Computed values

Q: What does r2SCAN+rVV10 give for hexagonal S₄SnW (space group P6̄m2, No. 187)?
A: The density of states within about 0.2 eV of the Fermi level is 0.059 states/eV per atom.

Q: What does TM give for cubic Ga₃MgO (space group Pm3̄m, No. 221)?
A: The density of states within about 0.2 eV of the Fermi level is 0.448 states/eV per atom.

Q: What does r2SCAN+rVV10 give for cubic Fe₂NiSi (space group F4̄3m, No. 216)?
A: The density of states within about 0.2 eV of the Fermi level is 0.434 states/eV per atom, the mean Fermi velocity is 4.953 10⁵ m/s, the spin polarisation near the Fermi level is -19.90 % and the largest spin moment on one atom is 2.913 μB.

Task: estimate the DFT (LDA) result for hexagonal In₃Ir₂Sc₃ (space group P6̄2m, No. 189) (lattice fixed to that of Ti₃Ir₂In₃).
Answer: density of states within about 0.2 eV of the Fermi level 0.602 states/eV per atom

Task: estimate the DFT-PBEsol result for tetragonal HfNi₂Pt (space group P4/mmm, No. 123).
Answer: density of states within about 0.2 eV of the Fermi level 0.280 states/eV per atom, mean Fermi velocity 2.533 10⁵ m/s, shear modulus (Hill average) 102.5 GPa, Young's modulus (Hill average) 266.1 GPa, elastic constant C11 348.2 GPa and elastic constant C12 172.6 GPa

Q: What does hybrid DFT (HSE06) give for orthorhombic Cu₂NbTa₂W (space group Cmmm, No. 65)?
A: The density of states within about 0.2 eV of the Fermi level is 0.442 states/eV per atom.

Task: estimate the r2SCAN+rVV10 result for orthorhombic CGeSi (space group Imm2, No. 44) (under uniaxial strain of -3% in the [100] direction).
Answer: density of states within about 0.2 eV of the Fermi level 0.151 states/eV per atom, energy relative to the unstrained cell 8.906 meV/atom and uniaxial stress, positive in tension -4.938 GPa

Task: estimate the DFT-PBEsol result for tetragonal tantalum monoxide (space group P4/nmm, No. 129).
Answer: density of states within about 0.2 eV of the Fermi level 0.600 states/eV per atom and mean Fermi velocity 4.282 10⁵ m/s

Task: estimate the DFT-PBEsol result for hexagonal Cu₂PtZn₃Zr₃ (space group P6̄2m, No. 189).
Answer: density of states within about 0.2 eV of the Fermi level 0.854 states/eV per atom

Task: estimate the HSEsol result for trigonal Al₂Ni (space group P3̄m1, No. 164).
Answer: density of states within about 0.2 eV of the Fermi level 0.286 states/eV per atom and mean Fermi velocity 8.057 10⁵ m/s

Task: estimate the r2SCAN+SOC result for orthorhombic BiCu₂Hg (space group Pmmn, No. 59).
Answer: density of states within about 0.2 eV of the Fermi level 0.344 states/eV per atom

Q: What does DFT-PBEsol give for SrRh2GeP (space group I4mm)?
A: The density of states within about 0.2 eV of the Fermi level is 0.491 states/eV per atom, the shear modulus (Hill average) is 57.30 GPa, the Young's modulus (Hill average) is 141.7 GPa, the elastic constant C11 is 203.9 GPa, the elastic constant C12 is 78.64 GPa and the elastic constant C13 is 67.94 GPa.